DFT results

Compound  Symmetry  Method  Result
CaAu2O4  I41/a  HSE06  computed lowest direct bandgap 3.35 eV
Tl$_{2}$Se$_{3}$(PF$_{6}$)$_{2}$  P-1  r²SCAN+rVV10  total magnetic moment per atom 0.00 μB per atom
Ba$_{7}$HfSn$_{6}$O$_{21}$  R-3m  HSE06  E$_{f}$ -2.43 eV/atom
CaZnPH  P3m1  HSE06  E$_{f}$ -0.74 eV/atom